With vdW-DF, we obtain for As2 Bi1 Cd2 O10 Sb1 (#1) (remark: doubtful: it includes the strain energy of another functional's geometry) an enthalpy of mixing ΔH_mix from the P-1 end members CdBiAsO5 and CdSbAsO5 of -1.928 meV/atom.